Calculated properties

Q³ α-cristobalite SiO2(101) surface (4.9 SiOH nm⁻²), loss peak (mostly the O-H stretch of OH bonded to Si) in the infrared difference spectrum (after less before, reacting groups only, field normal to the surface, 20 cm-1 line width) of the step O-H* + Si(nPr)Cl3 → O-Si(nPr)Cl2* + HCl, slab model with a cell area of 1.6 nm²; r²SCAN+rVV10 (remark: not checked against measurements; the product may have lower forms); IR intensity loss per cell (equivalent single line of the same peak height): 5.9 km/mol
H-covered Ge(001)-2×1, with its top layer of Si, loss peak (mostly the Si-H stretch of SiH2 bonded to two Ge; the higher in wavenumber of 2 such) in the infrared difference spectrum (after less before, reacting groups only, field normal to the surface, 20 cm-1 line width) of the step H* + H* → H2(g) (with both atoms from the first of two neighbouring top atoms that aren't dimerised (SiH-H and SiH-H); each site atom also has an outer H), slab model with a cell area of 2.6 nm²; r²SCAN+rVV10 (remark: not checked against measurements; this method's intensities are noisy on Si and Ge, and weak ones by twofold or more; the product may have lower forms); IR intensity loss per cell (equivalent single line of the same peak height): 24 km/mol
AlN(10-10), with one NH2 on each top Al and one H on each top N, loss peak (mostly the scissor of NH2 bonded to Al) in the infrared difference spectrum (after less before, reacting groups only, field normal to the surface, 20 cm-1 line width) of the step N-H* + Hf(NEtMe)4 → N-Hf(NEtMe)3* + HNEtMe, 0.9 nm² cell; r²SCAN+rVV10 (remark: not checked against measurements; noisy force constants; the product may have lower forms); IR intensity loss per cell (equivalent single line of the same peak height): 47 km/mol
H-terminated Si(110) (apart from the reaction site), loss peak (mostly the symmetric Si-H stretch of SiH3 bonded to Si) in the infrared difference spectrum (after less before, reacting groups only, field normal to the surface, 20 cm-1 line width) of the step SiH3* → SiH* + H2(g) (at two bonded surface atoms (Si-SiH3 and Si-H)), slab model with a cell area of 1.3 nm²; r²SCAN+rVV10 (remark: not checked against measurements; this method's intensities are noisy on Si and Ge, and weak ones by twofold or more; the product may have lower forms); IR intensity loss per cell (equivalent single line of the same peak height): 25 km/mol